Calculated properties

r²SCAN+rVV10 predicts that Ca2Pb4Se3Br6 (P-3m1) (remark: or more) has an electron effective mass in the heaviest direction of 50 m_0 and a maximum eigenvalue of the hole effective-mass tensor of 50 m_0.
a learned potential, harmonic, on a structure that the potential relaxed and DFT didn't predicts that Na3PO4 (Ccc2) has a lowest Γ-point optical phonon frequency from a machine-learned potential (negative if imaginary) of 29 cm-1, a maximum phonon frequency at Γ from a machine-learned interatomic potential (no NAC) of 1066 cm-1, a lowest phonon frequency at cell-doubling wavevectors from a machine-learning potential (negative if imaginary) of 39 cm-1, a wavenumber of the largest imaginary mode from a machine-learned force field (written as negative, 0 if absent) of 0 cm-1, a phonon ω_max (MLIP) of 1114 cm-1 and an average phonon frequency from a machine-learning interatomic potential of 399 cm-1.
PBE predicts that CrB-type calcium monosilicide has a total magnetic moment per atom of 0.00 Bohr magnetons per atom.
r2SCAN predicts that MgPdAl₂ (Cmcm, no. 63) has a calculated density of 4.48 g/cm3, an energy relative to the most stable decomposition products of 6 meV per atom, an atomization energy per atom of 3.79 eV/atom and a D(EF) of 0.28 per eV per atom.
r²SCAN+rVV10 predicts that ThMg2C2 (P-3m1) has a total magnetic moment per atom of 0.00 Bohr magnetons per atom.
r2SCAN gives KYPd₂P₂ (P6₃/mmc, no. 194) a total magnetic moment per atom of 0.00 Bohr magnetons per atom.
r2SCAN gives UTi₂TeO₁₀ (C2/c, no. 15) (remark: without LO-TO splitting) a highest Γ-point phonon frequency of 957 cm-1.
r²SCAN+rVV10, averaged at 300 K gives orthorhombic indium monosulfide a ⟨mh*⟩ of 0.45 m_0.
r²SCAN+rVV10 gives BaBeSb₂ (P4/nmm, no. 129) a total magnetic moment per atom of 0.00 Bohr magnetons per atom.
r2SCAN gives NiPtZn₂ (Pmmm, no. 47) a calculated density of 12.35 g/cm3, an energy relative to the most stable decomposition products of 20 meV per atom, an atomization energy per atom of 3.75 eV/atom and a D(EF) of 0.23 per eV per atom.
r2SCAN predicts that LiMg₂AlO₄ (Cmmm, no. 65) has an atomic volume of 8.7 Å^3/atom.
r²SCAN+rVV10 gives CsPO₂Se (P1̄, no. 2) a total magnetic moment per atom of 0.00 Bohr magnetons per atom.